Crystal & Case & Theory & Remark & Result \\
\hline
clean (110) surface of RuAl & F atom (bonded to Al and Ru of the surface; one of 2 alike) of reacted NF3 (split into N (on Al and Ru) and 3 × F (on Al and Ru)), surface coverage 1.00 nm⁻² & PBEsol ΔSCF on r2SCAN+rVV10 geometries & its lab check passed, but had no case like this; other products may be lower & core-level F 1s binding energy (from the Fermi level, calibrated to one measured line) 684.11 eV \\
bare Mo(110) & F atom (bonded to 3 Mo of the surface; one of 3 alike) of reacted NF3 (split into N (on Mo) and 3 × F (on Mo)), coverage 0.89 per nm² & r2SCAN ΔSCF on r2SCAN+rVV10 geometries & its lab check passed, but had no case like this; other products may be lower & core-level F 1s binding energy (from the Fermi level, calibrated to one measured line) 684.73 eV \\
Si(111), with one H on each top Si atom & F atom (bonded to Si of the surface; one of 2 alike) of reacted F2 (split into 2 × F (on Si)), coverage 0.87 per nm² & PBEsol ΔSCF on r2SCAN+rVV10 geometries & other products may be lower & core-level F 1s binding energy (from the vacuum level of the adsorbate-free surface, calibrated to one measured line) 690.19 eV \\
am-HfO$_2$ with a surface OH concentration of 6.7 per nm² & F atom (bonded to 2 Hf of the surface) of reacted F2 (split into 2 × F (on Hf)), surface coverage 0.84 nm⁻² & PBEsol ΔSCF on r2SCAN+rVV10 geometries & its lab check passed, but had no case like this; one small patch, and a learned potential made the glass; other products may be lower & core-level F 1s binding energy (from the vacuum level of the adsorbate-free surface, calibrated to one measured line) 689.37 eV \\
bare amorphous InGaZnO4 & F atom (bonded to C; F-C 1.39 Å) of intact adsorbed hexafluorobutadiene, coverage 0.86 per nm² & r2SCAN ΔSCF on r2SCAN+rVV10 geometries & its lab check passed, but had no case like this; one small patch, and a learned potential made the glass; a bond of the surface opens & core-level F 1s binding energy (from the vacuum level of the adsorbate-free surface, calibrated to one measured line) 691.46 eV \\
amorphous Si3N4 with 4.3 NH2 and 4.3 NH per nm² & F atom (bonded to Si of the surface; F-surface Si 1.61 Å) of reacted XeF2 (split into Xe (with no bond to the surface) and 2 × F (on Si)), coverage 0.86 per nm² & HSE06 ΔSCF on r2SCAN+rVV10 geometries & its lab check passed, but had no case like this; one small patch, and a learned potential made the glass; the surface is metastable, as it has a lower form; other products may be lower & core-level F 1s binding energy (from the vacuum level of the adsorbate-free surface, calibrated to one measured line) 690.29 eV \\
α-cristobalite SiO$_2$(101) surface with 2.4 OSi(CH3)3 and 2.4 OH groups per nm² & F atom (bonded to C of the surface; accepting an H bond from O) of reacted F2 (split into F (on Si) and CH3F (with CH3 from the slab, with no bond to the surface)), surface coverage 0.61 nm⁻² & HSE06 ΔSCF on r2SCAN+rVV10 geometries & its lab check passed, but had no case like this; one of several forms of this termination; other products may be lower & core-level F 1s binding energy (from the vacuum level of the adsorbate-free surface, calibrated to one measured line) 691.61 eV \\
clean Si-Co-Si trilayer-terminated CoSi$_2$(111) & F atom (bonded to Si of the surface; one of 2 alike) of reacted MoF6 (split into F4Mo (on Co and Si) and 2 × F (on Si)), surface coverage 0.91 nm⁻² & PBEsol ΔSCF on r2SCAN+rVV10 geometries & its lab check passed, but had no case like this; other products may be lower & core-level F 1s binding energy (from the Fermi level, calibrated to one measured line) 684.73 eV \\
hydroxylated monoclinic ZrO2(-111), with 4.5 bridging OH per nm² & F atom (in C2F3O2; bonded to C, and to Zr of the surface) of reacted CF3COOH (split into C2F3O2 (on Zr) and H (on O)), coverage 0.75 per nm² & PBEsol ΔSCF on r2SCAN+rVV10 geometries & its lab check passed, but had no case like this; other products may be lower & core-level F 1s binding energy (from the vacuum level of the adsorbate-free surface, calibrated to one measured line) 693.05 eV \\
clean (111) surface of iridium & F atom (bonded to Ti, and to Ir of the surface; one of 2 alike) of intact adsorbed TiF4, surface coverage 0.98 nm⁻² & r2SCAN ΔSCF on r2SCAN+rVV10 geometries & its lab check passed, but had no case like this & core-level F 1s binding energy (from the Fermi level, calibrated to one measured line) 683.39 eV \\
TiO$_2$(101) (anatase, clean surface) & F atom (in F5Mo; bonded to Mo; F-Mo 1.81 Å; one of 2 alike) of reacted MoF6 (split into F5Mo (on O and Ti) and F (on Ti)), surface coverage 0.86 nm⁻² & r2SCAN ΔSCF on r2SCAN+rVV10 geometries & its lab check passed, but had no case like this; other products may be lower; less sure, as electrons probably drifted into a level that the hole pulls down & core-level F 1s binding energy (from the vacuum level of the adsorbate-free surface, calibrated to one measured line) 691.26 eV \\
clean (110) surface of tungsten & F atom (bonded to 2 W of the surface; one of 2 alike) of reacted F2 (split into 2 × F (on W)), surface coverage 0.88 nm⁻² & RPBE ΔSCF on r2SCAN+rVV10 geometries & its lab check passed, but had no case like this; other products may be lower & core-level F 1s binding energy (from the Fermi level, calibrated to one measured line) 684.38 eV \\
clean NiSi(010) slab (Miller indices referred to the Pnma cell with b shortest) & F atom (in F3Si; bonded to Si; one of 3 alike) of reacted SiF4 (split into F3Si (on Si) and F (on Si)), surface coverage 0.89 nm⁻² & PBEsol ΔSCF on r2SCAN+rVV10 geometries & its lab check passed, but had no case like this; the thin slab distorts; the surface is metastable, as it has a lower form; other products may be lower & core-level F 1s binding energy (from the Fermi level, calibrated to one measured line) 685.98 eV \\
hydroxylated α-Al$_2$O$_3$(0001) surface with 15.3 bridging OH groups per nm² & F atom (in F3Sn; bonded to Sn; accepting an H bond from O; one of 3 alike) of reacted SnF4 (split into F3HOSn (with OH from the slab, on O) and F (on Al)), surface coverage 0.73 nm⁻² & r2SCAN ΔSCF on r2SCAN+rVV10 geometries & its lab check passed, but had no case like this; other products may be lower & core-level F 1s binding energy (from the vacuum level of the adsorbate-free surface, calibrated to one measured line) 689.37 eV \\
bare (001) surface of C54-TiSi$_2$ & F atom (bonded to C, and to Ti of the surface; F-C 1.33 Å, F-surface Ti 2.41 Å) of intact adsorbed hexafluorobutadiene, surface coverage 0.64 nm⁻² & r2SCAN ΔSCF on r2SCAN+rVV10 geometries & its lab check passed, but had no case like this; the thin slab distorts; the surface is metastable, as it has a lower form; at best metastable, as a reacted form is lower & core-level F 1s binding energy (from the Fermi level, calibrated to one measured line) 689.19 eV \\
bare NiAl(110) & F atom (bonded to Al of the surface) of adsorbed atomic F, coverage 1.08 per nm² & PBEsol ΔSCF on r2SCAN+rVV10 geometries & its lab check passed, but had no case like this & core-level F 1s binding energy (from the Fermi level, calibrated to one measured line) 683.32 eV \\
clean (0001) surface of ruthenium & F atom (bonded to Hf, and to Ru of the surface; one of 3 alike) of intact adsorbed HfF4, surface coverage 0.99 nm⁻² & RPBE ΔSCF on r2SCAN+rVV10 geometries & its lab check passed, but had no case like this & core-level F 1s binding energy (from the Fermi level, calibrated to one measured line) 683.99 eV \\
clean (111) surface of rhodium & F atom (bonded to 3 Rh of the surface) of the adsorbed product of the step MoF6 → MoF5* + F*, surface coverage 1.01 nm⁻² & RPBE ΔSCF on r2SCAN+rVV10 geometries & its lab check passed, but had no case like this; the product may have lower forms & core-level F 1s binding energy (from the Fermi level, calibrated to one measured line) 682.71 eV \\
SiO2 on Si(001) (model 3) & added F atom (bonded to 1 Si at 1.62 Å; 2.2 Å into the Si from the interface) at a regular Si-Si bond with added 2 F (charge 0; 0.6 Å into the Si from the interface) in a stack & HSE06 ΔSCF & atoms' shifts narrowly missed their lab check; one small model of the interface; atoms move off their sites & core-level F 1s binding energy (from the valence band maximum of Si, calibrated to one measured line) 685.21 eV \\
bare Cu(111) & F atom (bonded to C; F-C 1.36 Å; one of 4 alike) of intact adsorbed hexafluorobutadiene, coverage 1.14 per nm² & r2SCAN ΔSCF on r2SCAN+rVV10 geometries & its lab check passed, but had no case like this & core-level F 1s binding energy (from the Fermi level, calibrated to one measured line) 685.80 eV \\